Computed values

With r2SCAN, we obtain for Ra8Hg4Sn3Bi in Pm-3m an α²F-weighted log-average phonon energy from r2SCAN of 5.3 meV and a r2SCAN product λ⟨ω²⟩ of EPC constant and mean square phonon frequency of 11 meV².
Calculations on the (201) surface of cesium titanium telluride (Cs2TiTe3) in Cmcm, No. 63 with r²SCAN+rVV10 yield an E_surf of 0.23 J m-2.
With r2SCAN, we obtain for nickel beryllium silicide (Ni5Be4Si2) in P-3m1, No. 164 a mass density of 5.93 g cm⁻³, an E_hull (compound itself excluded from the hull) of 16 meV/atom, an E_coh of 4.80 eV per atom and a DOS at the Fermi level of 0.45 per eV per atom.
With r2SCAN, we obtain for TiFeIrGa in F-43m a maximum on-site magnetic moment of 0.84 μ_B, a magnetic polarization J of 0.00 T and an energy gain of the FM state over the most stable alternative spin configuration of -10 meV per magnetic atom.
Calculations on the (112) surface of AgCdAuGeTe4 in I-4 with r2SCAN yield an E_surf of 0.31 J m-2.
Calculations on CuAu-ordered In0.5Al0.5As with r²SCAN+rVV10, Reuss's bound at 300 K yield a r2SCAN+rVV10 bulk modulus (Reuss average) at 300 K of 67.1 GPa.
Calculations on barium gallium nitride (Ba3GaN3) in Pnma, No. 62 (temperature: 900, bands: hse06, carriers: electrons, doping: 19) with AMSET without the carriers' screening of phonons (r²SCAN's bands fitted to HSE06's, with spin-orbit coupling) yield a Seebeck coefficient calculated with AMSET at 900 K and an electron concentration of 10¹⁹ cm⁻³ of -301 uV/K, a maximum n-type power factor at 900 K (AMSET) of 3.0 μW/(cm K²), an AMSET power factor at 900 K and optimal electron doping along the most favourable axis of 4.0 μW/(cm K²), an AMSET n-type PF_best/PF_worst at 900 K and the optimal doping for the best axis of 2.0 and a zT_max (n-type, 900 K, assumed κ_lat) of 0.23.
With r²SCAN+rVV10, we obtain for rhenium boride (Re2B3) in R-3m, No. 166 a mean atomic volume of 9.6 Å³/atom.
Calculations on scandium aluminum oxide (ScAlO3) in Pbcn, No. 60 with PBEsol yield a mass density of 3.30 g cm⁻³ and an E_hull (compound itself excluded from the hull) of 72 meV/atom. Measurements on ScAlO3 (perovskite, Pnma) find a density of 4.28 g/cm³.
With r²SCAN+rVV10, we obtain for NH4In4Br5 in P-4, No. 81 a mean atomic volume of 22.3 Å³/atom.
With r2SCAN, we obtain for molybdenum oxide (MoO3) in Pmc2_1, No. 26 an electronic contribution to the dielectric constant of 5.28, a lowest zone-center optical phonon frequency of -27 cm^-1 and a highest zone-centre vibrational frequency including the LO shift of 1025 cm^-1. Experiment gives MoO3 (Pnma) an electronic permittivity of 5.7.
Calculations on half-Heusler HfIrSb in F-43m, No. 216 with r²SCAN+rVV10 yield a B0 of 174 GPa.
With r2SCAN, we obtain for vanadium cobalt arsenide (VCoAs) in F-43m, No. 216 a root-mean-square Fermi speed ⟨v_F²⟩^(1/2) of 1.95 10⁵ m/s, a Drude plasma frequency for E ∥ a of 2.34 eV, a b-axis plasma frequency of 2.34 eV and a plasma frequency along the c axis of 2.34 eV.
With r2SCAN, we obtain for the (121) surface of yttrium rhenium oxide (Y2ReO5) in I4/m, No. 87 an E_surf of 1.08 J m-2.
Calculations on BaZn(CO3)2 in R-3c, No. 167 with HSE06 yield a mean atomic volume of 12.6 Å³/atom.
Calculations on Ag2AlBSe4 in I-4 with HSE06 yield a calculated minimum direct band gap of 2.42 eV.